We ran DFT-r2SCAN on cubic AuTi$_3$O in Pm$\bar{3}$m and found that its elastic constant (C11) is 285 GPa, its elastic constant (C12) is 126 GPa and its elastic constant (C44) is 84.7 GPa.
When orthorhombic ordered Sr$_{1.5}$Ca$_{1.5}$Ag$_2$ in Amm2 is calculated with DFT-r2SCAN, the elastic constant (C44) is 11.9 GPa, the elastic constant (C55) is 16.5 GPa and the elastic constant (C66) is 17.0 GPa.
When AuAsO2 in C2 is calculated with r2SCAN+rVV10, the elastic constant (C11) is 156 GPa, the elastic constant (C12) is 42.4 GPa, the elastic constant (C13) is 34.7 GPa, the elastic constant (C22) is 44.4 GPa, the elastic constant (C23) is 24.6 GPa and the elastic constant (C33) is 50.2 GPa.
We ran r2SCAN+rVV10 on triclinic C$_{12}$H$_{20}$N$_4$O$_{12}$P$_4$ in P$\bar{1}$ and found that its elastic constant (C45) is -2.5 GPa, its elastic constant (C46) is 0.5 GPa and its elastic constant (C56) is -5.7 GPa.